First-principles data

| Compound | Space group | Method | Remark | Frohlich coupling (hole) | Frohlich coupling (electron) |
|---|---|---|---|---|---|
| InSbS3 | Pnma | DFT (r2SCAN) | - | 2.0 | 1.5 |
| NbO(PO4) | P4/n | DFT (r2SCAN) | - | 3.2 | 3.3 |
| ε-InSe | P-6m2, #187 | DFT (r2SCAN) | - | 0.57 | 0.28 |
| pyrite-type MgO2 | - | DFT (r2SCAN) | The zero-point shift is larger than 1.5 eV, far beyond any that we have tested, so it's doubtful | 5.6 | 4.8 |